Calculated properties

crystal, symmetry, system, functional, remark, result
Hf4IrPd3, Pm, -, r2SCAN meta-GGA, -, field gradient Vzz (Ir) 26.0 ×10²¹ V/m²; field gradient's asymmetry (Ir) 0.12; quadrupole coupling size (Ir) 512 MHz; highest NQR line (Ir) 257 MHz
potassium dihydrogen phosphate, "Fdd2, orthorhombic", -, r2SCAN meta-GGA, -, rms displacement along one axis at 298 K (K) 0.138 Å; rms displacement along one axis at 298 K (H) 0.160 Å; rms displacement along one axis at 298 K (P) 0.109 Å; rms displacement along one axis at 298 K (O) 0.131 Å
Al2MoO6, P42/mnm, "Nb on Mo's site, in the growth that favours it most", r2SCAN with HSE06 band edges, -, formation energy with Fermi level at valence band top (charge 0) 1.51 eV; formation energy with Fermi level at valence band top (charge -1) 1.92 eV
AuCaSr, "Pnma, orthorhombic", -, r2SCAN meta-GGA, -, field gradient Vzz (Au) -7.67 ×10²¹ V/m²; field gradient's asymmetry (Au) 0.38; quadrupole coupling size (Au) 101 MHz; highest NQR line (Au) 52.0 MHz
trigonal silicon nitride (10-10)/trigonal germanium dioxide (10-10) junction, -, -, r2SCAN+rVV10, -, work of separation 2.46 J/m²; shortest distance across 1.62 Å; interface dipole -1.19 eV
Ni₄Pd₅, "I4/mmm, tetragonal", -, r2SCAN meta-GGA, -, "electrons per atom (filled shells, Ni 3d) 8.7; band centre from the Fermi level (filled shells, Ni 3d) -2.28 eV; electrons per atom (filled shells, Pd 4d) 9.3; band centre from the Fermi level (filled shells, Pd 4d) -3.00 eV"
PrNiO3, R-3c, -, r2SCAN meta-GGA, -, spin wave stiffness 420 meV Å²; exchange stiffness 3.0 pJ/m
Hf₄N₄V, "I4/m, tetragonal", -, r2SCAN meta-GGA, -, bulk modulus 209 GPa
AuSi₃Sr, "I4mm, tetragonal", -, r2SCAN meta-GGA, -, field gradient Vzz (Au) -6.24 ×10²¹ V/m²; field gradient's asymmetry (Au) 0.00
In₄LaMn, "Pmma, orthorhombic", -, r2SCAN + SOC, -, "orbital moments (spins along c, Mn) 0.029 μB; orbital moments (spins along a, Mn) 0.009 μB"
Al₆O₁₁Sr₂, "Pnnm, orthorhombic", holes in the valence band, r2SCAN + SOC, "The holes are so heavy that they may hop rather than move in bands, which the calculation assumes", highest power factor over relaxation time (300 K) 2.5 ×10¹⁰ W/(m K² s); highest power factor over relaxation time (600 K) 1.8 ×10¹⁰ W/(m K² s); highest power factor over relaxation time (900 K) 1.8 ×10¹⁰ W/(m K² s)
Cl₂F₈Rb, "C2/m, monoclinic", -, r2SCAN meta-GGA, -, hole mass (along a) 4.2 m_e; hole mass (along b) 23 m_e
In₂NbTi₃, "P-3m1, trigonal", -, r2SCAN meta-GGA, -, shear modulus 50.9 GPa; Young's modulus 134 GPa; Poisson ratio 0.31; universal anisotropy index 1.0
Ba₂Cu₂Mg, "R-3m, rhombohedral", -, r2SCAN+rVV10, -, calculated band gap 0.00 eV
C₇H₇MgNO₆, "C2/c, monoclinic", -, r2SCAN+rVV10 and r2SCAN, -, electron polaron mass 9.5 m_e
CrF₈H₂Na₂, "C2/m, monoclinic", -, r2SCAN + SOC, -, magnetic anisotropy constant 0.0028 MJ/m³; magnetic anisotropy energy 0.0025 meV per magnetic atom
Ba4PtAg2, C2/m, -, r2SCAN meta-GGA, -, field gradient Vzz (Pt) -5.18 ×10²¹ V/m²; field gradient's asymmetry (Pt) 0.06
monolayer BiOCl on Ag(110), -, -, r2SCAN+rVV10 with HSE06 band edges, "this method failed a lab check: a barrier's change between two contacts, against spectra", electron barrier -0.528 eV
AuLaO, "P4/nmm, tetragonal", -, r2SCAN meta-GGA, -, electron polaron mass 0.35 m_e
tetradymite (Bi2Te2S), R-3m, electrons, r2SCAN + SOC, "The undoped crystal's own electrons and holes change the coefficient by 10 μV/K or more up to 10¹⁸ per cm³ at 300 K, up to 10¹⁹ at 600 K and up to 10¹⁹ at 900 K, and the second set's often at heavier doping and lower temperature too. Those values hang on the gap, and on giving electrons and holes the same relaxation time. r2SCAN usually makes a gap too narrow. HSE06 gives these bands a gap of 0.18 eV", Seebeck coefficient at 900 K (doping 1e+18 per cm³) -38 μV/K
gallium phosphide (100)/bismuth indate (100) interface, -, -, r2SCAN+rVV10 with HSE06 band edges, -, conduction offset (film less substrate) -0.06 eV
Ni2RhIr3, C2/c, -, r2SCAN + SOC, -, "orbital moments (spins along b, Ni) 0.014 μB; orbital moments (spins along b, Rh) 0.013 μB; orbital moments (spins along [0.02 0 1], Ni) 0.010 μB; orbital moments (spins along [0.02 0 1], Rh) 0.015 μB"
AuHf₂Zn₂, "P4/mbm, tetragonal", -, r2SCAN meta-GGA, -, quadrupole coupling size (Au) 210 MHz; highest NQR line (Au) 105 MHz
Ag₂B₂SSe₃, "C2, monoclinic", -, r2SCAN meta-GGA, -, "rms displacement at 298 K (Ag, a) 0.163 Å; rms displacement at 298 K (Ag, b) 0.136 Å; rms displacement at 298 K (Ag, c) 0.152 Å; rms displacement at 298 K (B, a) 0.092 Å; rms displacement at 298 K (B, b) 0.093 Å; rms displacement at 298 K (B, c) 0.092 Å"
NpRb₃Sr₂Te₆, "C2/m, monoclinic", -, r2SCAN+rVV10, -, mean Bader basin volume (Rb) 30.4 Å³; mean Bader basin volume (Sr) 20.8 Å³; mean Bader basin volume (Np) 22.4 Å³; mean Bader basin volume (Te) 54.0 Å³
Co₃IrTi₄, "R-3m, rhombohedral", -, r2SCAN meta-GGA, -, field gradient Vzz (Ir) -3.07 ×10²¹ V/m²; field gradient's asymmetry (Ir) 0.00; quadrupole coupling size (Ir) 60.5 MHz; highest NQR line (Ir) 30.3 MHz
hafnium(0001)/trigonal silica(10-10) junction, -, -, r2SCAN+rVV10, -, interface dipole 0.90 eV
Ga₃La₃Si, "Imm2, orthorhombic", -, r2SCAN meta-GGA, -, field gradient Vzz (Si) -2.08 ×10²¹ V/m²; field gradient's asymmetry (Si) 0.30
Co₂CrV, "P4/mmm, tetragonal", -, r2SCAN + SOC, -, "orbital moments (spins along c, Cr) -0.005 μB; orbital moments (spins along a, Cr) -0.004 μB"
LiNbO3-type zinc metatitanate, -, vacant Ti site (Va(Ti)), r2SCAN with HSE06 band edges, -, unpaired electrons (charge +4) 2; unpaired electrons (charge 0) 0.00
Ir₂RhY₃Zn₃, "P-62m, hexagonal", recoil-free γ-ray resonance absorption by iridium-193, r2SCAN meta-GGA, -, quadrupole splitting (Ir) 3.25 mm/s; field gradient Vzz (Ir) 21.1 ×10²¹ V/m²; field gradient's asymmetry (Ir) 0.00
NaBa2Cu3S5, C2/m, on the r2SCAN structure, G0W0@r2SCAN, -, calculated band gap 2.03 eV